According to r2SCAN, AgPd2F6 (silver palladium fluoride) (No. 12) has a mean Bader basin volume V_Bader of Ag of 17.1 Å³, a mean Bader basin volume V_Bader of Pd of 18.8 Å³ and a mean Bader basin volume V_Bader of F of 14.0 Å³. According to r2SCAN, Pd8AsTe2 (No. 12) has a mean Bader basin volume V_Bader of Pd of 16.5 Å³, a mean Bader basin volume V_Bader of As of 14.8 Å³ and a mean Bader basin volume V_Bader of Te of 19.3 Å³. According to r2SCAN, TlBa2SbO6 (No. 225) has a mean Bader basin volume V_Bader of Tl of 14.1 Å³, a mean Bader basin volume V_Bader of Ba of 22.7 Å³, a mean Bader basin volume V_Bader of Sb of 8.7 Å³ and a mean Bader basin volume V_Bader of O of 13.5 Å³. At the r2SCAN+rVV10 level, Tl2ScPuS4 (thallium scandium plutonium sulfide) (No. 10) shows a mean Bader basin volume V_Bader of Tl of 28.9 Å³, a mean Bader basin volume V_Bader of Sc of 10.5 Å³, a mean Bader basin volume V_Bader of Pu of 20.0 Å³ and a mean Bader basin volume V_Bader of S of 27.7 Å³. According to r2SCAN+rVV10, Fr2DyAgCl6 (francium dysprosium silver chloride) (No. 225) has a mean Bader basin volume V_Bader of Fr of 41.6 Å³, a mean Bader basin volume V_Bader of Ag of 18.8 Å³, a mean Bader basin volume V_Bader of Dy of 14.8 Å³ and a mean Bader basin volume V_Bader of Cl of 31.1 Å³. According to r2SCAN, FePt5Cu4 (P4/mmm) has a mean Bader basin volume V_Bader of Fe of 9.7 Å³, a mean Bader basin volume V_Bader of Pt of 17.1 Å³ and a mean Bader basin volume V_Bader of Cu of 10.1 Å³. At the r2SCAN level, hafnium pyroarsenate (No. 14) shows a mean Bader basin volume V_Bader of Hf of 9.9 Å³, a mean Bader basin volume V_Bader of As of 7.7 Å³ and a mean Bader basin volume V_Bader of O of 17.4 Å³. According to r2SCAN, In8GaSn5 (I-4) has a mean Bader basin volume V_Bader of In of 26.4 Å³, a mean Bader basin volume V_Bader of Ga of 21.9 Å³ and a mean Bader basin volume V_Bader of Sn of 30.0 Å³.